Calculations on a neutral Pt vacancy defect (VPt) in B33 HfPt (24-atom cell) with HSE06 hybrid DFT yield a D(E) averaged from about 0.4 eV below to about 0.4 eV above EF of 0.443 states/eV per atom.

With rev-vdW-DF2, we obtain for Ta3V2CN4 (P-6m2) a D(E) averaged from about 0.4 eV below to about 0.4 eV above EF of 0.409 states/eV per atom.

With DFT (PBEsol), we obtain for a substitutional In impurity at the Ga site (InGa) (site 1 of 2) in orthorhombic Zn3Ga2Ge3N8 (Cmm2) (1 in 4) a D(E) averaged from about 0.4 eV below to about 0.4 eV above EF of 0.068 states/eV per atom.

With SG4, we obtain for Ni substituting for Co in La6IrCo (R-3) (1 in 4) a D(E) averaged from about 0.4 eV below to about 0.4 eV above EF of 1.210 states/eV per atom.